DFT results

trigonal ScHf3Be4Ge4 (P-3m1) by DFT-r2SCAN → r2SCAN electron-phonon resistivity at room temperature in the lowest-resistivity direction 16.56 μΩ-cm, ρ_max/ρ_min over crystal directions in r2SCAN 1.37, r2SCAN electron-phonon resistivity at 77 K in the Ziman approximation 2.27 μΩ-cm, phonon-limited temperature coefficient of resistivity α (r2SCAN, 300 K) 0.398 % per K, Drude relaxation time at room temperature (r2SCAN) 19.4 fs, ħω_p (r²SCAN) 3.72 eV
Sb2TeSe2 (Pnma) by r²SCAN+rVV10 → calculated density 5.71 g/cm³, decomposition energy ΔEd (compound minus competing phases) 25 meV per atom, cohesion energy 2.90 eV per atom
orthorhombic Li2TaNbO4 (Pmma) by DFT-r2SCAN → computed energy band gap 1.9 eV
trigonal Ta2NbMoCN3 (P3m1) by DFT-r2SCAN → calculated density 11.71 g/cm³, decomposition energy ΔEd (compound minus competing phases) 67 meV per atom, cohesion energy 7.24 eV per atom, DOS at the Fermi level 0.15 per eV per atom